Computed values

1. TiTa5C3 [R3]: DFT (PBEsol) ΔEf -0.67 eV/atom
2. ZrRh3B [Pm-3m]: DFT (r2SCAN) lowest zone-center optical phonon frequency (negative if imaginary) 123.1 cm⁻¹
3. Au4SrAs2 [R-3m]: PBEsol+D3(BJ) (remark: doubtful: it includes the strain energy of another functional's geometry) ΔEf -0.28 eV/atom
4. LuGaAl2S6 [R3m]: r2SCAN+D3(BJ)-ATM electron band mass 0.30 mₑ
5. RuAu5 [Cmmm]: DFT (PBEsol) net magnetization 0.02 Bohr magnetons per atom
6. AgSr2Br5 [C2/c]: DFT (PBEsol) modulus of rigidity (Hill average) 10.73 GPa, polycrystalline Young's modulus (Hill) 29.03 GPa, Poisson's ratio (Voigt–Reuss–Hill average) 0.352, speed of sound (longitudinal, polycrystalline) 3.087 km s⁻¹, polycrystalline shear wave velocity 1.474 km s⁻¹
7. CdHgZn2Se4 [I-4]: DD-RSH-CAM calculated band gap 1.71 eV
8. HfW2Si6 [C222]: MS1 ΔEf -0.19 eV/atom
9. SiGe [Imm2], (001)-plane biaxial strain: -1.6%: mBJ calculated smallest valence-to-conduction band gap at the same k-point 1.091 eV
10. Ta2CoAl3 [R-3m]: r2SCAN+rVV10 ΔEf -0.42 eV/atom
11. TiGeO4 [Cmmm]: DFT (r2SCAN) mass per unit volume 5.143 g/cm³, mean NN distance 1.909 angstrom, a-axis lattice constant 6.389 angstrom, lattice parameter b 6.425 angstrom, c-axis length 2.902 angstrom, average of the 6 shortest interatomic distances from the Ti site 1.953 angstrom
12. LaNiBi [F-43m]: DFT (LDA) ΔEf -0.65 eV/atom
13. HfCo3B [Pm-3m]: MACE-MPA-0 (machine-learned potential) speed of sound (longitudinal, polycrystalline) 5.708 km s⁻¹, polycrystalline shear wave velocity 3.096 km s⁻¹, elastic Debye temperature θD 455.9 K
14. K2CrO2 [P-3m1]: hybrid DFT (HSE06) calculated band gap 0.00 eV
15. AgCu2AsTe4 [I-42m], (001)-plane biaxial strain: -1.6%: DFT (PBEsol) lowest zone-center optical phonon frequency (negative if imaginary) 38.36 cm⁻¹
16. Mg2Pd2Sn [Immm]: DFT (r2SCAN) (remark: doubtful) lowest zone-center optical phonon frequency (negative if imaginary) 44.96 cm⁻¹